Calculated properties

Crystal; Space group; System; Functional; Remark; Result
SrTaF7; P2_1/m; fluorine-site selenium (site 3 of 5), sublattice concentration 1/28; r²SCAN; -; "calculated widest gap near the Fermi level 1.796 eV; calculated gap between filled and empty levels 1.507 eV"
Al7As6Sb; Cm; aluminum-site zinc (site 5 of 7), sublattice concentration 1/21; r²SCAN; -; "lattice constant a 13.52 Å; lattice constant b 4.012 Å; lattice constant c 12.29 Å; mean distance from the doped site to its 4 nearest neighbours 2.466 Å; change in volume per atom -0.226 %"
Sr3ScRhO6; R-3c; rhodium-site palladium, sublattice concentration 1/4; r²SCAN; -; "lattice constant a 9.694 Å; lattice constant c 11.07 Å; mean distance from the doped site to its 6 nearest neighbours 2.112 Å; change in volume per atom 0.561 %"
Mg8Ga; I4/mmm; -; HSE12; -; density of states within about 0.4 eV of the Fermi level 0.319 states/eV per atom
SrZnSi; P-6m2; -; r²SCAN; -; volume 24 Å³ per atom
Hf4AlP; P4/mcc; -; PET-OMAD-S (machine-learned potential); without LO-TO splitting; highest zone-center phonon frequency 387 cm⁻¹
NaLiNb2Se4; P-3m1; -; r²SCAN; -; mean electron effective mass 0.58 electron masses
4Hb-TaSe2; -; -; SCAN+rVV10; -; density of states within about 0.4 eV of the Fermi level 0.522 states/eV per atom
Ca2Ni; Pnma; (010) face, 5.9 Å thick; GGA-PBEsol; doubtful; density of states within about 0.2 eV of the Fermi level 0.583 states/eV per atom
Nb8Fe; Fmmm; (010) face, 19.4 Å thick; HSE; doubtful: it includes the strain energy of another functional's geometry; surface energy 2.4 J/m²
SrMnPdAs2; I-4m2; (100) surface, 6.2 Å film; GGA-PBEsol; -; net magnetic moment 0.5 μB per atom
Zr3RuLi2; P4/mmm; -; PET-OMAD-S (machine-learned potential); -; bulk modulus 79 GPa
Au5Ag4Al; P4/mmm; -; GGA-PBEsol; -; "elastic constant C33 158.7 GPa; elastic constant C44 49.14 GPa; Poisson's ratio (Hill average) 0.407; longitudinal speed of sound in a polycrystal 3.544 km/s; transverse speed of sound in a polycrystal 1.401 km/s; elastic Debye temperature 185.3 K"
NbWS2Se2; P3m1; neutral Nb vacancy (next to 6 Se), 48-atom cell, from the pure elements; rVV10; -; formation energy 3.4 eV
In2Ga2P3As; Pm; neutral vacant phosphorus site (site 6 of 6), 32-atom cell, μi = μi(pure element); HSE; doubtful: it includes the strain energy of another functional's geometry; formation energy 2.7 eV
BaAl2Sn2; I4/mmm; -; GGA-PBEsol; -; volume 27 Å³ per atom
Sc3IrRhSn; I4/mmm; -; SevenNet-0 (machine-learned potential); -; volume 19 Å³ per atom
Mg3Sc3CuGe2; P-62m; (10-10) surface, 18.1 Å film; vdW-DF3-opt2; -; work function 3.5 eV
Pb3Sn2SeTe4; Cm; neutral Se-on-Sn antisite (site 2 of 2), 30-atom cell; WC; -; "calculated widest gap near the Fermi level 0.236 eV; calculated gap between filled and empty levels 0.236 eV"
Ta10Ge7; P-31m; (10-11) face, 8.4 Å thick; r2SCAN-L; -; work function 3.9 eV
La2Zn5Al3; C222; Ge substituting for Al (5-fold site), 1 in 9; r²SCAN; -; "lattice constant a 6.119 Å; lattice constant b 6.116 Å; lattice constant c 10.60 Å; mean distance from the doped site to its 5 nearest neighbours 2.614 Å; change in volume per atom -0.385 %"
Sr5Cu3; Fmmm; neutral vacant strontium site (4-fold site), 32-atom cell, Cu-rich growth conditions; PET-OMat-S (machine-learned potential); -; formation energy 0.2 eV
Ge2SeTe; Pmc2_1; two-dimensional crystal, 1-layer; HSE12; -; electron affinity 3.2 eV
Ag2Te2Se; C2/m; (100) face, 13.8 Å thick; DFT-LDA; -; density of states within about 0.2 eV of the Fermi level 0.455 states/eV per atom
SrMgSe2; R-3m; (11-20) surface, 10.3 Å film; HISS; -; ionization potential 5.0 eV
ZrNbRuC; P-6m2; (11-20) surface, 6.2 Å film; GGA-PBEsol; -; density of states within about 0.2 eV of the Fermi level 0.608 states/eV per atom
BaWO4; C2/c; Zn substituting for W, 1 in 4; HSE; -; "lattice constant a 5.687 Å; lattice constant c 12.93 Å; mean distance from the doped site to its 4 nearest neighbours 1.942 Å; change in volume per atom 2.653 %"
LaCoPdP2; -; (110) slab, approximately 8 Å in thickness, {100}-oriented with respect to the parent tetragonal axes; HISS; -; calculated band gap 0.0 eV
ε-Ti2N; P42/mnm; Cd substituting for Ti, 1 in 16; rev-vdW-DF2; -; density of states within about 0.4 eV of the Fermi level 0.584 states/eV per atom
Ag2In2STe2Se; C2; -; r²SCAN; -; volume 30 Å³ per atom
Ti2CrZn; P4/mmm; -; PET-OMat-S (machine-learned potential); -; "shear modulus (Hill average) 33.23 GPa; Young's modulus (Hill average) 91.30 GPa; elastic constant C11 182.0 GPa; elastic constant C12 99.66 GPa; elastic constant C13 95.08 GPa; elastic constant C33 147.8 GPa"
Co2B; I4/mcm; cobalt-site palladium, sublattice concentration 1/16; GGA-PBEsol; -; substitution energy 0.9 eV